First-principles data

Ir4MnV3 in Cmmm, orthorhombic by DFT-PBEsol -> volume 13.3 Å³ per atom
Sc4Se3Te3 in R-3m, +0.75% biaxial strain in the (0001) plane by SevenNet-0+D3(BJ) (machine-learned potential) -> volume 25.7 Å³ per atom
Hf2N4TiZr in C2/m, monoclinic, -1% uniaxial strain along [100] by DFT-r2SCAN -> volume 11.2 Å³ per atom
BaIrPdSi2 in I-4m2, tetragonal by DFT (LDA) -> volume 19.6 Å³ per atom
IrPb2 in Fm-3m, cubic by DFT-HSE06 -> volume 24.0 Å³ per atom
Co2IrSi5Ti in P3m1, trigonal, +0.5% biaxial strain in the (0001) plane by MS-PBEl -> volume 14.1 Å³ per atom
TiFeIrZn in F-43m, spins parallel by DFT-r2SCAN (remark: doubtful) -> volume 13.7 Å³ per atom
Ga2Sb2Se3Te3 in Imm2, orthorhombic by DFT-r2SCAN -> volume 26.6 Å³ per atom
CoMo3Ni2Pt2 in Pmmm, orthorhombic by PET-OMat-S (machine-learned potential) -> volume 13.7 Å³ per atom
Li2MgS3SeZr in Pm, monoclinic by DFT-r2SCAN -> volume 18.7 Å³ per atom
CdSTe2Zn2 in C222, orthorhombic, -1% biaxial strain in the (001) plane by DFT (LDA) -> volume 23.3 Å³ per atom
CdSn3TeSe3 in Amm2 by PET-MAD-S 1.6 (machine-learned potential) -> volume 27.8 Å³ per atom